Computed values

## (111) surface of cubic bixbyite In₂O₃, initially clean, following adsorption of 0.6 HBr nm⁻², 1.78 nm² surface cell
r2SCAN+rVV10 results
number of back bonds broken in the simulation cell: 0.0

## alpha-quartz SiO2 (P3221), Br on O's site, net spin 1 μB at charge 0 and 0 μB at charge -1
HISS results
remark: this method missed its lab check
(0/−) acceptor level above the valence band: 6.60 eV
(0/−) acceptor level below the conduction band: 2.38 eV

## gaseous CoCp(CO)(N2), name: carbonyl(cyclopentadienyl)(dinitrogen)cobalt
ωB97M-V//ωB97X-D3(BJ) results
remark: a ground state's spin is unsure
ground state multiplicity M: 1

## gas-phase reaction RhCp(CO)(CNMe) → RhCp(CNMe) + CO, CNMe: methyl isocyanide
PBE0-D3(BJ) results
remark: not checked against measurements; a ground state's spin is unsure
bond-breaking enthalpy at 298 K: 245.2 kJ/mol
entropy of reaction at 298 K and 1 bar: 160 J/(mol K)

## Ga₂O₃ in the amorphous phase, Ga atom (with a share of the trapped electrons; neighbours O at 1.86, 1.87 and 1.93 Å; nearest metal Ga at 2.39 Å; 2.81 Å from the defect) at interstitial H (charge -1; as a hydroxyl; nearest metals Ga at 2.5 Å, Ga at 2.5 Å, Ga at 2.8 Å, Ga at 3.0 Å and Ga at 3.0 Å)
r2SCAN results
remark: such values missed their lab check; a learned potential made the glass; metals trap two of the electrons, and in HSE06 such forms are almost never as stable as charge +1; includes a lasting rearrangement of the glass
gallium-71 quadrupolar coupling C_Q: -28.3 MHz
η_Q: 0.69

## added La atom in a-SiO₂, averaged over the lowest-energy site in each cell
HSE06 on r2SCAN geometries results
remark: not checked against measurements; a learned potential made the glass
(3+/+) transition level above the valence band: 3.30 eV
(+/0) donor level above the valence band: 5.66 eV

## the gas-phase reaction [CH3][N]1[SiH]2[N]([CH3])[C]12[CH3] → [CH3][N]1[Si]2[N]([CH3])[C]12[CH3] + H
a collision-limit estimate on CCSD(T)//PBE0-D3(BJ) with Lindemann falloff results
remark: not checked against measurements
log k upper limit (base 10, k in s⁻¹) at 300 °C and 100 Pa N₂: -11.2

## Ru(0001), with a quarter layer of O in hcp hollows (2×2), reaction Ru(EtCp)2 → C14H17Ru* + H* (dissociative adsorption), 1.01 nm² cell
r2SCAN+rVV10 results
net Bader charge of the reacting Ru atom at the saddle point: 0.24 e
net Bader charge of the reacting O atom at the saddle point: -0.94 e
net Bader charge of the reacting C atom at the saddle point: -0.18 e
net Bader charge of the reacting H atom at the saddle point: -0.07 e

## aqueous oxidation of the Si-Si bond of SiH2-SiH2 in the ring SiH2(SiH2)3 (a cluster model of amorphous silicon) by H2O2, single-step oxidation in 1 M etchant, 3 extra water molecules treated explicitly
LC-ωPBE-D3(BJ)/SMD//B3LYP-D4 results
remark: this method missed its lab check; the change with temperature is unreliable
decadic logarithm of the Eyring–Polanyi rate per bond in s⁻¹ at 80 °C with etchant at 1 mol dm⁻³: -8.9

## the aqueous reaction CH3COOH + W(O)2(OH)(OW(O)2(OH)) → W(O)2(OH)(OC(O)(CH3)) + W(O)2(OH)2, undissociated molecules at 1 mol/L in pure water, no explicit solvent
ωB97M-V/SMD//B3LYP-D4 results
remark: checked against only a few measurements
ΔG_rxn at 25 °C: 33.5 kJ/mol
ΔE_elec of reaction: 39.0 kJ/mol

## surface reaction TaI₅_ads + Al_ads → TaI₄_ads + AlI_ads on Al-terminated Al₃Ta(110)
RPBE//rev-vdW-DF2 results
remark: close to its periodic image, so may depend on the cell's size
barrier height from the separately adsorbed reactants: 0.17 eV

## a 2-atom Ta cluster on Cu(100), lowest flat-lying form
r2SCAN+rVV10 results
smallest Ta-Ta separation within the cluster: 2.33 angstrom
shortest bond length to surface Cu: 2.55 angstrom
cluster charge by Bader (QTAIM) partitioning: 0.95 e
m_s of the cluster (Hirshfeld, net): 0.0 Bohr magnetons
cluster/support interaction energy with the isolated cluster kept at its adsorbed geometry (positive for attraction): 7.47 eV

## amorphous HfO₂ surface bearing 6.7 OH groups per nm², reaction O-H* + MoO2Cl2 → O-MoO2Cl* + HCl at a full inhibitor layer of (dimethylamino)trimethylsilane (bound by SiMe3(NMe2) + H* → SiC3H9* + C2H7N; 2.5 per nm²), A = 1.19 nm², P = 10 Pa
transition-state theory on rev-vdW-DF2//r2SCAN+rVV10 results
remark: not checked against measurements; an unconfirmed saddle; one patch of a glass that a learned potential made; with estimated vibrations
E_a(from adsorbed state, 400 °C) in the Arrhenius rate law: 0.82 eV
log k (base 10, k in s⁻¹) for the surface reaction from the adsorbed state at 400 °C: 7.0
log10 γ (γ = reaction probability per collision) at 400 °C: -4.9

## m-ZrO₂, vacancy-fluorine pair (VZr–FO), charge -3, on the O site with 3 Zr at 2.05 to 2.16 Å, atom: F with 2 Zr at 2.08 to 2.18 Å and 2 O at 2.52 to 2.69 Å, part of the defect
r2SCAN ΔSCF results
remark: such values missed their lab check, which had only other elements
F 1s binding energy minus that of fluorine substituting for oxygen in charge state +1: -1.84 eV
initial-state F 1s binding-energy shift with respect to the F_O defect with charge +1: -1.77 eV
F 1s XPS shift due to final-state effects (referenced to fluorine substituting for oxygen in the +1 charge state): -0.07 eV

## a-SiO_x with x = 1.75 (simulation cell: Si₄₀O₇₀), one H2 molecule, energetically preferred site in one glass model, centered 3.14 Å from the nearest atom of the unperturbed network, closest approach H–O at 2.94 Å
r2SCAN on r2SCAN+rVV10 geometries results
remark: not checked against measurements; the glass is a bond-switching model
incorporation energy relative to the isolated gas species (negative if bound): -0.05 eV

## bare Mo(110), reaction MoO2(acac)2 → MoO(acac)2* + O* (MoO2(acac)2 = bis(acetylacetonato)dioxomolybdenum), 1.54 nm² cell
r2SCAN+rVV10 results
remark: an unconfirmed saddle; other bonds change too
d_TS(Mo–O) of the bond cleaved in the reaction: 2.59 angstrom
lower bound on the magnitude of the imaginary vibrational frequency at the transition state: 38 1/cm

## the aqueous cleavage of the Si-O bond of Si(OH)3-OSO2OH (a cluster model of SiO2 in sulfuric acid) by water (helped by H3PO4), 3 further explicit waters, etchant at 1 mol/L, an alternative to the lowest path found, associative path
PBE0-D3(BJ)/SMD//B3LYP-D4 results
remark: this method missed its lab check
activation free energy at 25 °C (largest rise from the reactants or any earlier minimum): 46.2 kJ/mol

## gaseous SnCl4(PMe3), name: tetrachloro(trimethylphosphine)tin
binary-encounter-Bethe (BEB) theory on Hartree-Fock orbitals with an ωB97M-V threshold results
remark: not checked against measurements
electron-impact ionisation rate coefficient for Maxwellian electrons at kT = 2 eV: 4.7e-16 m³/s
electron-impact ionisation rate coefficient for Maxwellian electrons at kT = 3 eV: 4.5e-15 m³/s
electron-impact ionisation rate coefficient for Maxwellian electrons at kT = 5 eV: 3.3e-14 m³/s
electron-impact ionisation rate coefficient for Maxwellian electrons at kT = 10 eV: 1.8e-13 m³/s

## gaseous Cu(NMe2)2⁺, singlet, cation of: bis(dimethylamido)copper
B2GP-PLYP-D3(BJ)//ωB97X-D3(BJ) results
remark: a ground state's spin is unsure
triplet energy relative to the singlet (without ZPE): 0.05 eV

## amorphous Al₂O₃ surface bearing 7.2 OH groups per nm², reaction O-H* + Ru(tmm)(CO)3 → O-Ru(CO)3(tmm·H)* (Ru(tmm)(CO)3 = tricarbonyl(trimethylenemethane)ruthenium), 1.11 nm² supercell
ωB97M-V//r2SCAN+rVV10 results
remark: r2SCAN+rVV10 missed its lab check on barriers; a lower path may exist; one patch of a glass that a learned potential made; the slab has a lower form
activation barrier from the adsorbed state: 1.19 eV
E_TS relative to the separated reactants: 0.39 eV

## cubic MgO (Fm3̄m), carbon atom occupying an oxygen lattice site (CO), charge +2, spin 1, about C2v symmetry, nucleus: O with 6 Mg at 2.09 to 2.16 Å, 2.78 Å from the atom with the most spin, mean of 4 alike
HSE06 results
remark: this charge is never the stable one
a_iso(¹⁷O): -2.66 MHz
¹⁷O anisotropic hfi parameter (A∥ − a)/2: -2.36 MHz
site spin magnetisation (Voronoi-cell integration): 0.026 electrons
spin-up minus spin-down s occupation in the atom's PAW sphere: 0.001 electrons
site-projected net spin of p character (PAW sphere): 0.020 electrons

## isolated neutral Fe–In atom pair, head-on approach along the lowest potential curve found, at the stated c.m. energy
scalar-relativistic CCSD(T) results
remark: not checked against measurements
minimum approach distance at an energy of 1 eV: 2.046 angstrom
minimum approach distance at an energy of 3 eV: 1.887 angstrom
minimum approach distance at an energy of 300 eV: 0.844 angstrom

## the reaction CH3NH2* → CH2NH2* + H* on Si-terminated TiSi(210) (axes b < c < a)
harmonic transition-state theory on RPBE//rev-vdW-DF2 results
log10 of the forward rate constant in s⁻¹ at 200 °C: -1.4
log10 of the forward rate constant in s⁻¹ at 300 °C: 0.9
log10 of the forward rate constant in s⁻¹ at 400 °C: 2.6
300 °C reverse rate constant per site at unit coverages, log10(k/s⁻¹): 9.2
common logarithm of the reaction probability per molecule striking the surface from the gas at 300 °C: -9.3

## Br in place of one Si atom in the top plane of the Si-terminated NiSi2(111) surface, Br relaxes off the site
BEEF-vdW on rescaled rev-vdW-DF2 geometries results
remark: the same calculation in rev-vdW-DF2 missed its lab check on pure metals; metastable, as the impurity lies lower away from the site
substitution energy ΔE_sub (Br source: HBr gas minus 0.5 H₂, Si sink: solid Si): -0.12 eV
E_segr from a like site at 4.6 Å depth to this site (negative if exothermic): -3.53 eV

## amorphous oxide with a metal composition of In:Ga:Zn = 1:2:1, O atom (bonded to 3 In and 1 Zn at 1.98 to 2.27 Å), no defects, quench #1
r2SCAN with semicore states results
remark: such values missed their lab check; a learned potential made the glass
¹⁷O quadrupolar coupling constant C_Q: -1.46 MHz

## amorphous MoO3 with 4.1 OH per nm² (a model of molybdenum's native oxide), reaction O-H* + HfCp2Me2 → O-Hf(C5H5)Me2* + CpH (HfCp2Me2 = bis(cyclopentadienyl)dimethylhafnium), 1.46 nm² cell, gas at 10 Pa
transition-state theory on optB88-vdW//r2SCAN+rVV10 results
remark: r2SCAN+rVV10 missed its lab check on sticking probabilities; an upper limit; from a constrained structure, not a true saddle; one patch of a glass that a learned potential made; with estimated vibrations
log10 of the net rate per site in s⁻¹ at 150 °C, ignoring competing reactions: -1.6
log10 of the net rate per site in s⁻¹ at 250 °C, ignoring competing reactions: -1.7
log10 of the net rate per site in s⁻¹ at 350 °C, ignoring competing reactions: -1.7
log10 of the net rate per site in s⁻¹ at 450 °C, ignoring competing reactions: -1.7

## gaseous Zr(NEtMe), name: (ethylmethylamido)zirconium
ωB97M-V without VV10//ωB97X-D3(BJ) results
remark: a ground state's spin is unsure
permanent dipole moment: 1.74 D

## the reaction Rh(acac)3(g) + 1/2 (CH3)3CNH2(g) → Rh(s) + 3 Hacac(g) + 1/2 CH3CCH(g) + 1/2 HCN(g), Hacac: acetylacetone (enol), acac: acetylacetonate
rev-vdW-DF2 results
remark: this method missed its lab check, putting depositions too far uphill
reaction energy without zero-point or thermal corrections: 1.90 eV
Gibbs free energy of reaction at 200 °C and 1 bar partial pressure of each gas: -0.56 eV
Gibbs free energy of reaction at 300 °C and 1 bar partial pressure of each gas: -1.02 eV
Gibbs free energy of reaction at 400 °C and 1 bar partial pressure of each gas: -1.46 eV

## one Mg atom on free-standing graphene with a single C vacancy whose 3 rim atoms are replaced by N, at the transition state for passing through
r2SCAN+rVV10 results
perpendicular distance from the mid-plane of the sheet: 0.05 angstrom
QTAIM charge of Mg: 1.70 e
Hirshfeld spin population of Mg, N↑ − N↓: 0.00 Bohr magnetons
net spin moment: 0 Bohr magnetons
minimum Mg–N distance: 1.79 angstrom
sheet deformation energy: 2.02 eV

## the aqueous equilibrium [Cu(H2O)4]⁺ + C2H2N3⁻ ⇌ [Cu(C2H3N3)(OH)] + 3 H2O, ligand, in any protonation state: 1,2,4-triazole
ωB97M-V/SMD//B3LYP-D4 with 12 explicit outer waters results
remark: this method missed its lab check; the method's mean absolute error on like measurements is 1.8 log units
log10 of the stability constant at 25 °C: 5.4
Δ_rG⦵(25 °C): -30.7 kJ/mol

## TiSi2 (Cmcm), interstitial H, under 1 bar of H2, if no compound forms
r2SCAN+rVV10 on rescaled r2SCAN geometries results
remark: not checked against measurements
base-10 logarithm of the solid solubility of hydrogen at 100 °C in atoms per matrix atom: -18.6
base-10 logarithm of the solid solubility of hydrogen at 400 °C in atoms per matrix atom: -11.8
base-10 logarithm of the solid solubility of hydrogen at 800 °C in atoms per matrix atom: -8.6

## beta-Si₃N₄ (P6₃/m), antisite nitrogen on the silicon sublattice (NSi), charge 0, C1 symmetry, local vibrational mode: the 3rd highest of 3 found about its light atoms, mainly a stretch of N-N, in a phonon gap
r2SCAN results
remark: its lab check passed, but had no case like this; further local modes may be missing; may lie within the host's longitudinal optical band
ν_harm(¹⁵N) − ν_harm(¹⁴N) for isotopic substitution of the defect N: -4.0 1/cm